CuSr(11-20) surface [R-3m, rhombohedral], 8.5 Å film | r2SCAN | surface energy per unit area 0.65 J m-2
Al2As3Ga2P [Pmm2, orthorhombic] | HSE06 | theoretical widest gap in the density of states around E_F 1.956 eV | theoretical ε(lowest unoccupied) − ε(highest occupied) 1.956 eV
Sn4Sr3Zn2(110) surface [C2/m, monoclinic], 8.7 Å film | LDA (remark: doubtful: it includes the strain energy of another functional's geometry) | surface energy per unit area 0.82 J m-2
ZrNiAl-type AlGdPd(10-10) surface, 12.4 Å film | r2SCAN | net magnetization 2.49 μB per atom
Al2FeMnPt2Ti2 [P-4m2, tetragonal], Ag replacing Fe, 1 in 4 | PBEsol (remark: doubtful) | substitutional energy 0.88 eV
CaAu6Si2 [P4/mmm], Cu substituting for Au (14-fold site), 1 in 24 | vdW-DF-cx | density of states within about 0.4 eV of the Fermi energy 0.296 states/eV per atom
N2OTaY(010) surface [Pmc21, orthorhombic], 6.1 Å film | r2SCAN | E_vac − E_VBM 5.35 eV
Ta2NiAl3 [R-3m] | r²SCAN+SOC | density of states within about 0.4 eV of the Fermi energy 0.524 states/eV per atom
AgAu3Cu2 [P4/mmm, tetragonal] | EAM (force field) | arithmetic mean of the Voigt and Reuss shear moduli 36.35 GPa | Young's modulus E in the Hill approximation 99.83 GPa | elastic stiffness c11 201.1 GPa | elastic stiffness c12 94.01 GPa | elastic stiffness c13 118.7 GPa | elastic stiffness c33 135.0 GPa
Ag2SnTe3(110) surface [Cmc21, orthorhombic], 6.7 Å film | r2SCAN | CBM depth below vacuum 4.38 eV
Cl3Fe [P1, triclinic], Te replacing Cl (site 3 of 6), 1 in 24 | optB86b-vdW+U | total spin moment m_s of the cell 1 Bohr magnetons | maximum local spin moment 3.983 Bohr magnetons
HgS [Pnma] | r²SCAN+D3(BJ) | direction-averaged hole mass m_h (harmonic mean) 0.767 m_e | arithmetic mean of the Voigt and Reuss shear moduli 11.29 GPa | Young's modulus E in the Hill approximation 29.45 GPa | Poisson's ratio (Voigt–Reuss–Hill average) 0.304
CoNi3Pt2(010) surface [Cm, monoclinic], 7.9 Å film | PBEsol | theoretical band gap 0.00 eV
BiLuO4(010) surface [C2/c, monoclinic], 5.5 Å film | r²SCAN+D4 | CBM depth below vacuum 5.81 eV
Al8Au4CaSi [P4mm, tetragonal], neutral Au vacancy (site 3 of 4), 28-atom cell | r2SCAN | average displacement of first-nearest-neighbor atoms away from the defect site -0.112 angstrom | largest displacement of a host atom 0.122 angstrom
CdSeTe2Zn2 [C222, orthorhombic], neutral Se vacancy, 24-atom cell | r2SCAN | theoretical ε(lowest unoccupied) − ε(highest occupied) 0.000 eV
Bi2La3Te [P-3m1, trigonal] | PBEsol (remark: without LO-TO splitting) | top zone-centre optical mode 140 cm^-1
PtV8 [I4/mmm, tetragonal] | r2SCAN | density of states within about 0.2 eV of the Fermi energy 0.997 states/eV per atom
GeTe [R-3m], sheet, 4 layers | MS1 | density of states within about 0.2 eV of the Fermi energy 0.046 states/eV per atom
GeSi3W2(001) surface [P21/m, monoclinic], 7.9 Å film | r2SCAN | surface energy per unit area 2.34 J m-2
Ba2HfSe4 [P21/m] | HSE06 | formation enthalpy -1.94 eV atom⁻¹
CrMgO7P2 [C2, monoclinic], As replacing P, 12.5% As | r2SCAN (remark: doubtful: the cell isn't fully relaxed) | total spin moment m_s of the cell 16 Bohr magnetons | maximum local spin moment 3.376 Bohr magnetons
Cu3Ga3Hf2Ti [Amm2, orthorhombic] | PET-OMat-S (machine-learned potential) | volume 15.7 Å³ per atom
GaO4V(001) surface [C2/m, monoclinic], 18.6 Å film | HISS | E_vac − E_VBM 8.49 eV